| crystal | space group | functional | remark | result |
|---|---|---|---|---|
| P63mc AlN(11-20) on F-43m BN(100), fit 2 | - | r2SCAN+rVV10 | - | work of separation 5.29 J/m²; shortest interfacial contact distance 1.42 Å; interface dipole potential -0.214 eV |
| P21/m TiS3(001) on P2/c InTaO4(010) | - | r2SCAN+rVV10 | - | work of separation 0.383 J/m²; shortest interfacial contact distance 2.99 Å; interface dipole potential -0.569 eV |
| LiZr3O | Pm-3m | r2SCAN | - | shear elastic modulus 46.3 GPa; modulus of elasticity 123 GPa |
| Li contact on BeTe (110) | - | r2SCAN | - | interface energy -2.87 J/m² |
| I41/amd Sn(110) on P63mc AlN(0001)A, fit 2 | - | r2SCAN+rVV10 with HSE06 band edges | this method failed a lab check: a barrier's change between two metals on one substrate | n-type barrier height 2.39 eV; p-type barrier height 3.25 eV |
| TiN (001) coating on KTaO3 (110) (cubic perovskite type) | - | r2SCAN+rVV10 | - | interfacial distance 2.11 Å |
| ErReB4 | Pbam | r2SCAN | 4f moments left out | net magnetic moment μ 0.00 μ_B/atom |
| orthorhombic ZnGeN2 (100)/4H SiC (10-10) heterojunction, coincidence cell 2 | - | r2SCAN+rVV10 with HSE06 band edges | - | band offset VBM(ZnGeN2) − VBM(SiC) -0.331 eV; band offset CBM(ZnGeN2) − CBM(SiC) -0.208 eV |